CdSn4Te5 in I4; PBEsol; DOS near E_F (about ±0.2 eV): 0.129 states/eV per atom; arithmetic mean of the Voigt and Reuss shear moduli: 24.37 GPa; polycrystalline Young's modulus (Hill): 62.60 GPa; elastic stiffness constant C11: 105.6 GPa; elastic stiffness constant C12: 33.05 GPa; elastic stiffness constant C13: 9.01 GPa
(001) monoclinic W2Mo8Cr surface in C2/m, 13.4 Å slab; HSE12; DOS near E_F (about ±0.2 eV): 0.466 states/eV per atom
(10-10) hexagonal HfIrIn surface in P-62m, 22.1 Å slab; PBEsol; DOS near E_F (about ±0.2 eV): 0.510 states/eV per atom
tetragonal VIr8 in I4/mmm; r2SCAN; DOS near E_F (about ±0.2 eV): 0.813 states/eV per atom